Computed values

r²SCAN+U predicts that lead manganese oxide (PbMn<sub>4</sub>O<sub>8</sub>) (C2/m) has an E<sub>form</sub> of -1.83 eV/atom.